WC gives a neutral P monovacancy (VP) in CrPO5 in No. 9 (28 atoms/cell) a total spin moment ms of the cell of 1 μ_B and a largest local spin magnetic moment μ_spin of 0.388 μ_B.